Simulation summary

## trigonal Ba2Mg2O2SeTe [P3m1]
SevenNet-0 (machine-learned potential) results
formation energy per atom: -2.01 eV/atom